1. CdN2RbY (space group No. 25), In at the Cd position (In_Cd), substituted fraction x = 1/6: PBEsol lattice parameter a 4.186 Å, length of lattice vector b 4.182 Å, cell parameter along the c axis 6.671 Å, mean dopant–neighbour distance over the 4 closest atoms 2.232 Å, change in average atomic volume 1.986 %